First-principles data

Zr3Ga5 (space group Pmmm) was studied in DFT (r2SCAN), where its ΔEf equals -0.59 eV/atom. WOCl4 (space group I4) (biaxially strained by -1% in the (001) plane) was studied in r2SCAN+rVV10 (remark: without LO-TO splitting), where its highest-frequency Γ mode without LO–TO splitting equals 825 cm-1. Cd3STe2 (space group Cmc21) was studied in PET-OMAD-S (machine-learned potential), where its mean atomic volume equals 30.7 Å3/atom. Within DFT-PBEsol, BaSrMgP2 (space group Cmc21) is found to have a hole effective mass mh* harmonically averaged over directions of 0.420 m_0, a GH of 27.99 GPa, an isotropic Young's modulus in the Voigt–Reuss–Hill (VRH) scheme of 69.40 GPa, a ν (Hill average) of 0.240 and a speed of sound (longitudinal, polycrystalline) of 4.678 km s⁻¹.